Computed values

[r²SCAN] Ta2NbP (Cmcm): ε_2^inter(0.5 eV) = 96, ε_2^inter(0.75 eV) = 62, ε_2^inter(1 eV) = 38, ε_2^inter(1.25 eV) = 31, ε_2^inter(1.5 eV) = 27, ε_2^inter(2 eV) = 23
[r²SCAN] Zr-Ru-Al compound ZrRu₄Al₃ (P4/mmm): ε_2^inter(3 eV) = 15, ε_2^inter(5 eV) = 11
[r²SCAN] Ca2PtCu (Amm2): ε_2^inter(3 eV) = 7.3, ε_2^inter(5 eV) = 4.7
[r²SCAN] Sr-Mg-Au compound Sr₃Mg₇Au₄ (C2/m): ε_2^inter(0.5 eV) = 100, ε_2^inter(0.75 eV) = 66, ε_2^inter(1 eV) = 40, ε_2^inter(1.25 eV) = 28, ε_2^inter(1.5 eV) = 20, ε_2^inter(2 eV) = 11
[r²SCAN] Ti-Cu-Zn compound TiCu₆Zn (C2/m): ε_2^inter(0.5 eV) = 55, ε_2^inter(0.75 eV) = 46, ε_2^inter(1 eV) = 40, ε_2^inter(1.25 eV) = 39, ε_2^inter(1.5 eV) = 30, ε_2^inter(2 eV) = 30
[r²SCAN] Ni-Ag-In compound Ni₄AgIn (F4̄3m): ε_2^inter(0.5 eV) = 79, ε_2^inter(0.75 eV) = 43, ε_2^inter(1 eV) = 28, ε_2^inter(1.25 eV) = 28, ε_2^inter(1.5 eV) = 22, ε_2^inter(2 eV) = 16
[r²SCAN] Sr-Ni-Zn compound Sr₄NiZn₃ (Pmm2): ε_2^inter(3 eV) = 4.3, ε_2^inter(5 eV) = 2.7
[r²SCAN] LaPdSi₂ (lanthanum palladium silicide) (Cmcm): ε_2^inter(0.5 eV) = 46, ε_2^inter(0.75 eV) = 29, ε_2^inter(1 eV) = 24, ε_2^inter(1.25 eV) = 21, ε_2^inter(1.5 eV) = 19, ε_2^inter(2 eV) = 15